Simulation summary

| Crystal | System | Functional | Remark | Initial-state O 1s binding-energy shift (relative to its element's mean in the defect-free film) [eV] | Initial-state O 1s binding-energy shift (relative to the same atom without the defect) [eV] |
|---|---|---|---|---|---|
| amorphous Ga-Zn-O with Ga:Zn = 1:1 | O atom (bonded to 1 Ga and 2 Zn; 3.40 Å from the defect) (the higher in shift of 2 such) at an O vacancy holding one H (charge -1; as H on metal; the missing O was bonded to 1 Ga and 3 Zn; nearest metals Zn at 1.7 Å, Ga at 1.7 Å, Zn at 1.8 Å, Zn at 2.1 Å and Zn at 3.7 Å) | r²SCAN | not checked against measurements; a learned potential made the glass; it may ionize in a larger cell; metals trap two of the electrons; without the cell's charged background, about 0.2 eV higher per unit of positive charge; with the core hole its sign may differ | -0.32 | -0.25 |
| amorphous In-Zn-O with In:Zn = 1:5 | O atom (bonded to 4 Zn; 2.50 Å from the defect) at interstitial H (charge +1; as a hydroxyl; nearest metals Zn at 2.2 Å, Zn at 2.4 Å, Zn at 2.4 Å, Zn at 2.7 Å and In at 2.7 Å) | r²SCAN | not checked against measurements; a learned potential made the glass; includes a lasting rearrangement of the glass; without the cell's charged background, about 0.2 eV higher per unit of positive charge; with the core hole its sign may differ | 0.48 | 0.22 |
| non-crystalline In–Ga–Zn oxide with [In]:[Ga]:[Zn] = 1:1:2 | O atom (bonded to 1 In, 1 Ga and 1 Zn; 2.98 Å from the defect) at an O vacancy with one H 2.1 Å away (charge -1; as H on metal; the missing O was bonded to 1 Ga and 3 Zn; the metals nearest to the vacant site are Ga at 1.5 Å, Zn at 1.7 Å, Zn at 1.8 Å, Zn at 2.0 Å and Zn at 3.3 Å) | r²SCAN | not checked against measurements; a learned potential made the glass; it may ionize in a larger cell; metals trap two of the electrons, and in HSE06 such forms are almost never as stable as charge +1; without the cell's charged background, about 0.2 eV higher per unit of positive charge; with the core hole its sign may differ | -0.11 | -0.02 |
| amorphous Ga-Zn-O with Ga:Zn = 2:1 | O atom (bonded to 3 Ga and 1 Zn; 2.62 Å from the defect) (the lower in shift of 2 such) at an O vacancy holding two H (charge 0; as two H on metals; the missing O was bonded to 2 Ga and 1 Zn; nearest metals Ga at 1.7 Å, Ga at 1.9 Å, Zn at 2.0 Å, Zn at 3.0 Å and Ga at 3.1 Å) | r²SCAN | not checked against measurements; a learned potential made the glass; with the core hole its sign may differ | 0.31 | -0.11 |